{"formula": "clean TiN(100) surface", "case": "reaction [C5H4N]* + Mo(cht)(CO)3 → [C5H4N]Mo(cht)(CO)2* + CO (Mo(cht)(CO)3 = tricarbonyl(cycloheptatriene)molybdenum) at a full inhibitor layer of pyridine (bound by pyridine → C5H4N* + ½ H2; 4.5 per nm²), less one molecule per cell,, 1.78 nm² surface unit cell", "xc": "rev-vdW-DF2//r2SCAN+rVV10", "remark": "not checked against measurements; a spectator ligand has slipped on or left its metal", "transition-state energy referenced to the reactants at infinite separation [eV]": 2.49, "energy of the separated products relative to the separated reactants [eV]": 2.15}
{"formula": "amorphous HfO₂ with 6.7 OH/nm²", "case": "reaction [C2H4S2]H* + HfCl4 → [C2H4S2]HfCl3* + HCl at a full inhibitor layer of 1,2-ethanedithiol (bound by ethanedithiol + OH* → C2H5S2* + H2O; 3.3 per nm²), less one molecule per cell,, 1.19 nm² periodic slab, gas held at 10 Pa", "xc": "transition-state theory on optB88-vdW//r2SCAN+rVV10", "remark": "not checked against measurements; one patch of a glass that a learned potential made; with estimated vibrations", "log k (base 10, k in s⁻¹) for the surface reaction from the adsorbed state at 250 °C": 2.3}
{"formula": "SiOCH model surface of methylated a-SiO₂ (2.8 Si-CH₃/nm², 1.4 OH/nm²)", "case": "bis(hexafluoroacetylacetonato)copper adsorbed, 2.90 nm² surface unit cell", "xc": "r2SCAN+rVV10", "remark": "one patch of a glass that a learned potential made; the slab may have a lower form", "Δμ per cell on adsorption (positive for positive end outward) [e Å]": -0.11, "vibrational zero-point term in the adsorption energy [eV]": 0.02, "ΔS_ads (harmonic, 250 °C, 1 bar) [J/(mol K)]": -212}
{"formula": "O-MoOF₃* product of O-H* + MoOF₄ → O-MoOF₃* + HF on hydroxylated monoclinic ZrO₂(1̄11) with 4.5 bridging OH/nm²", "case": "reaction MoOF3* + H2 → MoHOF2* + HF, 1.33 nm² periodic slab, gas held at 10 Pa", "xc": "transition-state theory on rev-vdW-DF2//r2SCAN+rVV10", "remark": "not checked against measurements; includes a rearrangement of the surface; the saddle may be that of another motion", "Arrhenius activation energy for reaction from the adsorbed state (250 °C) [eV]": 1.26, "log k (base 10, k in s⁻¹) for the surface reaction from the adsorbed state at 250 °C": 0.2}
{"formula": "pristine W(110)", "case": "reaction MoCl5 → MoCl4* + Cl* at a full inhibitor layer of pinacolborane (bound by HBpin → BC6H12O2* + ½ H2; 2.7 per nm²), less one molecule per cell,, 1.48 nm² periodic slab, gas held at 10 Pa", "xc": "transition-state theory on rev-vdW-DF2//r2SCAN+rVV10", "remark": "not checked against measurements; from a constrained structure, not a true saddle; other bonds change too; with estimated vibrations", "log₁₀ of the net reaction rate per surface site (s⁻¹) at 250 °C, side reactions ignored": 4.1, "log₁₀ of the net reaction rate per surface site (s⁻¹) at 400 °C, side reactions ignored": 4.1, "log₁₀ of the net reaction rate per surface site (s⁻¹) at 550 °C, side reactions ignored": 4.0}
{"formula": "pristine Ru(0001)", "case": "reaction SiH(NMe2)3 → Si(NMe2)3* + H* (SiH(NMe2)3 = tris(dimethylamino)silane) at a full inhibitor layer of butanethiol (bound by BuSH → C4H9S* + ½ H2; 5.7 per nm²), less one molecule per cell,, 1.57 nm² surface unit cell", "xc": "r2SCAN+rVV10", "remark": "not checked against measurements", "reaction energy before product desorption, relative to the separated reactants [eV]": 1.25}
{"formula": "pristine Co(0001)", "case": "tetrakis(dimethylamido)hafnium adsorbed on a full inhibitor layer of butanal (bound by butanal → C4H7O* + ½ H2; 6.1 per nm²), less one molecule per cell,, 1.47 nm² surface unit cell", "xc": "optB88-vdW//r2SCAN+rVV10", "remark": "not checked against measurements; the reference layer relaxed to a lower form", "non-dissociative adsorption energy (negative if bound) [eV]": -0.85}
{"formula": "bare (010) surface plane of NiSi (Pnma indexing, shortest cell edge along b)", "case": "reaction Ru(EtCp)2 → Ru(EtCp)* + EtCp* (Ru(EtCp)2 = bis(ethylcyclopentadienyl)ruthenium), 1.13 nm² surface unit cell", "xc": "r2SCAN+rVV10", "remark": "this method missed its lab check on barriers; a higher saddle may lie on the way; crowded by its periodic images; the adsorbed molecule has a nearly broken bond; the slab has a lower form", "activation barrier relative to the adsorbed state [eV]": 0.42}